## α-Sb₂Te₃, Sc replacing Sb (Sc_{Sb})
r2SCAN+rVV10 results
Sc–Te nearest-neighbour bond length for charge 0: 2.96 Å
off-centre displacement of the Sc atom at charge 0: 0.19 Å